Computed values

PBEsol on rescaled r²SCAN geometries predicts that a freestanding 1.24 nm thick membrane with (010) surface orientation, made of titanium disilicide (space group Fddd, no. 70) (cell axes a, b, c in order of increasing length, atomic layers: 18, termination: Si on both faces, unrelaxed outermost Si–Ti interlayer spacing: 0.72 Å) has a density of states at the Fermi level of 0.482 states/(eV atom). HSE06 on r²SCAN geometries predicts that the Shockley partial of 30° character in cadmium telluride (space group F$\bar{4}$3m, no. 216) (Burgers vector 1/6⟨112⟩, line along ⟨110⟩, glide plane (111), core structure: glide set, unreconstructed, dipole array with cores 22 Å apart) (remark: the same calculation in r2SCAN missed its lab check) has a core energy above that of the lowest structure in r2SCAN (mean of the Cd and Te cores) of 0.002 eV/Å. transition-state theory on HSE06-D3(BJ)//r²SCAN+rVV10 gives the reaction N-H* + Si3H8 → N-SiH2(SiH3)* + SiH4 on amorphous Si2N2O with 1.7 NH2, 3.4 OH and 3.4 NH per nm² (1.18 nm² cell, gas at 10 Pa) (remark: r2SCAN+rVV10 missed its lab check on sticking probabilities; its edge-sharing tetrahedra may be unusually reactive; one patch of a glass that a learned potential made; the slab has a lower form; with estimated vibrations) a log10 of the net rate per site in s⁻¹, ignoring competing reactions (150 °C) of -13.1, a log10 of the net rate per site in s⁻¹, ignoring competing reactions (250 °C) of -10.8, a log10 of the net rate per site in s⁻¹, ignoring competing reactions (350 °C) of -9.2 and a log10 of the net rate per site in s⁻¹, ignoring competing reactions (450 °C) of -8.1. DD-r²SCAN gives $\mathrm{Ge_{N}}$ in wurtzite aluminum nitride (space group P6$_{3}$mc, no. 186) (M$_{tot}$ = 2 μ_B at q = +1, M$_{tot}$ = 1 μ_B at q = 0) a transition level above valence band (+1/0) of 2.81 eV and a transition level below conduction band (+1/0) of 3.84 eV. B2GP-PLYP-D3(BJ)//ωB97X-D3(BJ) gives the gas-phase dissociative electron attachment e⁻ + TiO → Ti⁻ + O (remark: not checked against measurements) a thermochemical threshold energy at 0 K of 6.97 eV. rev-vdW-DF2 predicts that the reaction Al(C2H5)Cl2* → Al(C2H5)Cl* + Cl* on Al-terminated Al3Ta(110) has a Al-Cl distance in the transition state (breaking bond) of 5.32 Å, a magnitude of the transition state's imaginary frequency (rigid slab) of 21 cm-1, a net Bader charge on the adsorbate in the transition state of -1.11 e and a zero-point correction to the forward barrier of -0.01 eV. DD-RSH-CAM predicts that $\mathrm{Cl_{Si}}$ in diamond cubic silicon (remark: a charge may not be stable) has a highest stable charge of 2 e. r²SCAN+rVV10 gives the reaction [C4H7O]* + Mo(NtBu)2(NMe2)2 → NMe2* + [C4H7O]Mo(NtBu)2(NMe2)* (Mo(NtBu)2(NMe2)2 = bis(tert-butylimido)bis(dimethylamido)molybdenum) at a full inhibitor layer of butanal (bound by butanal → C4H7O* + ½ H2; 4.0 per nm²), less one molecule per cell, on W(110) (clean surface) (1.48 nm² supercell) (remark: an unconfirmed saddle; its electronic state is in doubt) a reacting Mo-O distance at the transition state of 3.81 Å, a reacting Mo-N distance at the transition state of 3.20 Å, a reacting N-W distance at the transition state of 2.23 Å and a reacting O-W distance at the transition state of 2.15 Å. r²SCAN+rVV10 gives a free-standing (01-11) film of 6 cation layers cut from hexagonal (P-3m1) La2O3 (indexing cell: 3.9 × 3.9 × 6.1 Å, adsorbates: none) (remark: not checked against measurements) a surface energy (mean of both faces) of 0.93 J/m2, an energy relative to the bulk hexagonal (P-3m1) phase of 265.3 meV per cation and a magnitude of the difference between its faces' vacuum levels of 0.00 eV. ωB97M-V//ωB97X-D3(BJ) predicts that the gas-phase oxidative addition of NH$_{3}$ to CoCl$_{2}$ to form CoH(NH$_{2}$)Cl$_{2}$ (remark: this method missed its lab check on transition metals' reaction enthalpies; a species has a lower, rearranged form; a species is a high-lying doublet, not what would really form) has a reaction enthalpy at 298 K of 238.2 kJ/mol, a Gibbs energy of reaction at 100 °C and 1 bar of 286.0 kJ/mol, a Gibbs energy of reaction at 200 °C and 1 bar of 298.1 kJ/mol, a Gibbs energy of reaction at 300 °C and 1 bar of 309.8 kJ/mol and a Gibbs energy of reaction at 400 °C and 1 bar of 321.1 kJ/mol. a mean-field microkinetic model on r²SCAN+rVV10//rev-vdW-DF2 (worse than guessing on published processes) gives Rh-on-Rh(111) thermal ALD with the Rh(C$_{2}$H$_{4}$)$_{2}$(acac) half-cycle followed by the Si$_{2}$H$_{6}$ half-cycle (doses: 10 Pa for 2 s then 100 Pa for 10 s, with 5 s purges, acac: acetylacetonate) (remark: this model missed its lab check; the model has no sink for the precursor's carbon, so any that stays limits growth; saturation is unsure, as dense layers rebuild the surface; the slab's lower magnetic state isn't used; no growth of Rh, with solid Si favoured; that may be false, as this functional puts deposition too far uphill) a net Rh growth per cycle (100 °C) of 0.00 atoms/nm², a net Rh growth per cycle (200 °C) of 0.00 atoms/nm², a net Rh growth per cycle (300 °C) of 0.00 atoms/nm² and a net Rh growth per cycle (400 °C) of 0.0064 atoms/nm². r²SCAN+rVV10 gives a free-standing (111) film of 5 cation layers cut from polar orthorhombic (Pca21) HfO2 (polar axis c, with 3 H2O taken up on each face per 45 Å² cell) (remark: not checked against measurements) a mean bond length of OH bound to 2 cations (at the polarization's negative face) of 2.11 Å, a mean Bader charge of OH bound to 2 cations (at the polarization's negative face) of -0.67 e, a mean bond length of H2O bound to 1 cation (at the polarization's negative face) of 2.31 Å and a mean Bader charge of H2O bound to 1 cation (at the polarization's negative face) of 0.03 e.